wurtzite AlN (P63mc), V_Al–Sc_Al pair, charge -2, spin 1/2, about C1 symmetry, nucleus: Al with 4 N at 1.88 to 1.90 Å, 4.6 Å from the atom with the most spin
functional: DD-PBE0 on HSE06 geometries
remark: the isotropic part lacks core polarization
²⁷Al Fermi contact coupling A_iso: 5.49 MHz
b(²⁷Al) = (A∥ − A_iso)/2: 1.07 MHz